Simulation summary

Calculations on V3CrFe2 [P4/mmm] with DFT-r2SCAN yield a mean Bader basin volume V_Bader of V of 11.1 Å3, a mean Bader basin volume V_Bader of Cr of 13.9 Å3 and a mean Bader basin volume V_Bader of Fe of 14.9 Å3. Calculations on CoNi2 [I4/mmm] with DFT-r2SCAN yield a resistivity–mean free path product along the worst axis of 9.37 ×10⁻¹⁶ Ω m² and a degree of transport spin polarisation of 45 %. Calculations on Zr6GeSb2 [P-62m] with DFT-r2SCAN yield a volume per atom of 21.9 A^3/atom. Calculations on Na3Ca2NbS6 [C2/m] with DFT-r2SCAN yield a me* (DOS) of 2.1 m_e, an effective density of states for electrons at T = 300 K of 7.7e+19 cm^-3, an energy difference between the first and second conduction bands of 0.14 eV, a valence-band hole effective mass of 1.1 m_e, a hole density-of-states effective mass of 1.8 m_e and a valence-band effective DOS at 300 K of 6.1e+19 cm^-3.